Formula; Case; Method; Remark; Result
unsupported 6-cation-layer (001) slab cleaved from ferroelectric o-Hf₀.₅Zr₀.₅O₂ (Pca21); polar axis c, Hf and Zr in alternate planes, with 1 × (O replaced by N on the positive face and H⁺ added on the negative face) per 26 Å² cell; one-shot HSE06 on r2SCAN+rVV10 orbitals and geometries; "this method missed its lab check; sensitive to the arrangement of H; the k-mesh can miss a band edge"; "ionisation potential from the bulk valence band maximum at the positively polarised face 8.92 eV; bulk-referenced ionization potential of the negatively polarized surface 7.39 eV"
free-standing (001) slab of tetragonal (P42/nmc) HfO₂ with 4 cation layers; indexed on a 3.6 × 3.6 × 5.2 Å cell, in-plane lattice relaxed, with areas as cut, bare; HSE06 on r2SCAN+rVV10 geometries; "not checked against measurements; the film left that phase as it relaxed, and what it became depends on the search; the k-mesh can miss a band edge"; "energy from the valence band maximum to the vacuum level (average of both surfaces) 9.34 eV; electron affinity averaged over both surfaces 3.38 eV; theoretical band-gap energy (counting any surface states) 6.0 eV"